First-principles data

P interfacial diffusion along the coincidence boundary between Cu(111) and 3C-SiC(111) terminated by Si, commensurate 13:9 interface supercell, rotated 13.9°, SiC strained -1.4%/-1.4%; RPBE (remark: the same calculation in r2SCAN missed its lab check; an idealized interface); energy penalty for substitutional occupancy by P relative to its most stable state there 0.00 eV; energy difference between the substitutional P–vacancy pair on Cu sites and the most stable state of P there 0.77 eV; energy of the P interstitial/interstitialcy relative to the lowest-energy P configuration there 1.67 eV
P diffusion along the Σ3(111)[1-10] symmetric tilt GB in fcc Ir; RPBE (remark: the same calculation in r2SCAN missed its lab check); energy penalty for substitutional occupancy by P relative to its most stable state there 0.00 eV; energy difference between the substitutional P–vacancy pair on Ir sites and the most stable state of P there 0.34 eV